{"formula": "orthorhombic NiTaV4", "sg": "Cmmm", "xc": "r2SCAN-L", "remark": "doubtful: it includes the strain energy of another functional's geometry", "E_mix (ref. V5Ni and Ta5Ni, both Cmmm) [meV atom⁻¹]": 14.93}